Calculated properties

Within isotropic Eliashberg theory in PBEsol, Pb3InTe4 in Pm-3m is found to have a superconducting transition temperature from isotropic Eliashberg theory of 6.2 K.
SbAsTe3 in P3m1 (temperature: 300, doping: 18) was studied in scattering in proportion to the density of states in r2SCAN, where its n-type Seebeck coefficient S at 10¹⁸ cm⁻³ and 300 K (DOS-proportional scattering) equals -339 μV K⁻¹ and its Seebeck coefficient at 300 K and a hole concentration of 10¹⁸ cm⁻³ with a scattering rate proportional to the density of states equals 362 μV K⁻¹.